At the r2SCAN+rVV10 with HSE06 band edges level, the CuGaTe2(110) (I-42d)/BaMgF4(010) (Cmc2_1) heterointerface shows a valence offset (film less substrate) of 5.90 eV and a conduction offset (film less substrate) of -2.36 eV.

At the r2SCAN+rVV10 with HSE06 band edges level, the La2O2Se(01-11) (P-3m1)/BaSnO3(110) (Pm-3m) heterointerface, lattice match 2 shows a valence offset (film less substrate) of 2.42 eV and a conduction offset (film less substrate) of 3.10 eV.

At the r2SCAN+rVV10 with HSE06 band edges level, the CeO2(111) (Fm-3m)/Bi2Te3(0001) (R-3m) heterointerface shows a valence offset (film less substrate) of -1.90 eV and a conduction offset (film less substrate) of 1.32 eV.

At the r2SCAN+rVV10 with HSE06 band edges level, the MgGeAs2(001) (I-42d)/BiOF(001) (P4/nmm) heterointerface shows a valence offset (film less substrate) of 3.08 eV and a conduction offset (film less substrate) of 0.385 eV.

According to r2SCAN+rVV10 with HSE06 band edges, Aea2 Si2CN4(100) on F-43m ScNiSb(110) has a valence offset (film less substrate) of -2.72 eV and a conduction offset (film less substrate) of 2.68 eV.

According to r2SCAN+rVV10 with HSE06 band edges, the Sr3P4(100) (Fdd2)/Ag2SeO4(011) (Fddd) heterointerface has a valence offset (film less substrate) of 1.54 eV and a conduction offset (film less substrate) of 1.00 eV.

According to r2SCAN+rVV10 with HSE06 band edges, the Li2Se(110) (Fm-3m)/Ge(110) (Fd-3m) heterointerface, lattice match 2 has a valence offset (film less substrate) of -2.42 eV and a conduction offset (film less substrate) of 0.583 eV.

According to r2SCAN+rVV10 with HSE06 band edges, the CuBr(111)A (F-43m)/Al2O3(0001) (R-3c) heterointerface has a valence offset (film less substrate) of 2.25 eV and a conduction offset (film less substrate) of -3.76 eV.

According to r2SCAN+rVV10 with HSE06 band edges, the Cu2GeSe3(010) (Cc)/SrNb2O6(010) (P2_1/c) heterointerface, lattice match 2 has a valence offset (film less substrate) of 2.76 eV and a conduction offset (film less substrate) of -1.27 eV.

According to r2SCAN+rVV10 with HSE06 band edges, the KTbS2(10-14) (R-3m)/SrTiO3(110) (Pm-3m) heterointerface (remark: 4f levels left out) has a valence offset (film less substrate) of 1.96 eV and a conduction offset (film less substrate) of 1.77 eV.

At the r2SCAN+rVV10 with HSE06 band edges level, the CuAlSe2(110) (I-42d)/ZnGeAs2(110) (I-42d) heterointerface shows a valence offset (film less substrate) of -0.828 eV and a conduction offset (film less substrate) of 0.460 eV.

At the r2SCAN+rVV10 with HSE06 band edges level, the Ba3P14(011) (P2_1/c)/Ca2GeO4(100) (Pnma) heterointerface shows a valence offset (film less substrate) of 1.06 eV and a conduction offset (film less substrate) of -1.96 eV.